r2SCAN+rVV10 gives Cu(110) under 1.5% of biaxial tension a d-band centre of top-layer Cu relative to the Fermi level of -2.39 eV.